Simulation summary

DFT (PBEsol) gives CuGeTe (#31) a volume per atom of 20.5 Å³ per atom.
SCAN predicts that Sc2GaAlN4 (I-4) (remark: doubtful: it includes the strain energy of another functional's geometry) has a ΔH_f of -1.45 eV atom⁻¹.
r2SCAN meta-GGA gives ZnCdMgSe3 (#1) (remark: without LO-TO splitting) a highest phonon wavenumber at q = 0 (without LO–TO splitting) of 292 cm-1.
MACE-MPA-0 (machine-learned potential) gives TiSiC2 (#186) ((10-10)-plane biaxial strain: -3%) a strain energy of 15.47 meV atom⁻¹ and an average in-plane stress (tensile positive) of -7.897 GPa.
LDA (VWN) gives CuLuSi (#186) a near-Fermi-level density of states (DOS, window half-width ≈ 0.2 eV) of 0.231 states/eV per atom.
BEEF-vdW predicts that Mo2VTa (#12) has a near-Fermi-level density of states (DOS, window half-width ≈ 0.2 eV) of 0.884 states/eV per atom and an average Fermi velocity of 5.054 10⁵ m/s.
rev-vdW-DF2 predicts that Sc2Se3 (scandium sesquiselenide) (#164) (in the Sc2S3 lattice) (remark: doubtful: two programs disagree under rev-vdW-DF2) has a theoretical VBM–CBM gap of 0.59 eV. Measurements on unstrained Sc2Se3 (Fddd) find a band gap of 2.13 eV.
HSE06 hybrid DFT gives Li2KCs3P2 (#6) (shear strain of +3.38% between the [001] and [010] directions) a theoretical E_g^dir of 1.648 eV.